Simulation summary

* orthorhombic K2SrCdSb2 (Pmc21), electron transport: HSE06 + spin-orbit coupling maximum PF/τ at 300 K 1.5 ×10¹⁰ W/(m K² s), maximum PF/τ at 600 K 6.2 ×10¹⁰ W/(m K² s), maximum PF/τ at 900 K 15 ×10¹⁰ W/(m K² s)
* rhombohedral Sb4Te3 (R-3m), 300 K: r2SCAN+rVV10 (remark: metallic, and in good metals electrons carry most of the heat; the lattice part leaves out scattering by electrons, so may be too high) lattice thermal conductivity 1.5 W/m-K, lattice thermal conductivity without isotope scattering 1.5 W/m-K, lattice contribution to the thermal conductivity with 100 nm grains 1.3 W/m-K, thermal diffusivity of the lattice 1.2 mm²/s, isochoric volumetric heat capacity 1.26 MJ/(m³ K), anharmonic linewidth/frequency (heat-capacity-weighted, %) 2.5